Calculated properties

According to r2SCAN, Ag2CdSiTe4 [I-42m] has a crystallographic density Dx of 5.70 g/cm3, a decomposition energy ΔEd (compound minus competing phases) of 5 meV/atom and a cohesive energy of the solid of 2.79 eV/atom.
According to r2SCAN with the coupling to phonons, Hf2Si [I4/mcm] has a Sommerfeld constant γ from r2SCAN of 3.58 mJ/(mol K²).